DFT results

Task: estimate the PBEsol on HSE06 geometries result for hafnium at the lanthanum position next to fluorine at the oxygen position (HfLa–FO) in hexagonal La$_2$O$_3$ (P$\bar{3}$m1) (charge -1, spin 1/2, on the O site with 6 La at a mean 2.73 Å, about C1 symmetry, nucleus: La with 7 O at 2.32 to 2.73 Å, 3.85 Å from the atom with the most spin) (remark: the cell is far too small for this state; the isotropic part lacks core polarization).
Answer: ¹³⁹La Fermi contact hyperfine coupling 26.9 MHz and ¹³⁹La dipolar hyperfine term A$_{dip}$ (A∥ = A$_{iso}$ + 2A_dip) -0.42 MHz